clean Mo(110), surface Mo atom (bonded to 10 Mo, and to O of the adsorbate; level with the adsorbate-free surface's top heavy atom; one of 3 alike) beside intact adsorbed tBuCOOH, at a coverage of 0.89/nm² by RPBE ΔSCF on r2SCAN+rVV10 geometries (remark: its lab check passed, but had no case like this) → core-level Mo 3d5/2 binding energy (from the Fermi level, calibrated to one measured line) 227.83 eV, core-level Mo 3d5/2 binding-energy shift (relative to the substrate's own line) -0.07 eV